Simulation summary

arsenic vacancy near the interface between Al$_{2}$O$_{3}$ and Ga-terminated GaAs(001), 1.7 Å into the GaAs from interface 1, its upper cation-terminated (001) face against Al$_{2}$O$_{3}$ by r²SCAN (remark: one site in one model; the defect moves or rebonds away from this site; includes a wider rearrangement of the stack; the same calculation in HSE06 missed its lab check) -> transition level above valence band of GaAs (-1/-3) 0.77 eV